formula; symmetry; functional; result
TlPbZrTaO₆; Pmn2₁; r²SCAN; "density 9.31 g/cm3; energy relative to the most stable decomposition products 29 meV per atom; cohesion energy 6.15 eV atom⁻¹"
PtAu3H; R3m; r²SCAN; "density 17.97 g/cm3; energy relative to the most stable decomposition products 56 meV per atom; electronic DOS g(EF) 0.26 per eV per atom"